According to HSE06, sphalerite (zinc monosulfide) ((111) biaxial strain, ε = +0.5%) has a computed band gap of 3.33 eV. As measured, unstrained ZnS (zincblende, F-43m) has a band gap of 3.7 eV (300 K).